## TiPN3 (space group Amm2), at 600 K
r2SCAN meta-GGA results
median velocity of phonons carrying heat along the worst-conducting direction: 3.9 km/s
median τph (heat carriers, lowest-κ direction): 1.5 ps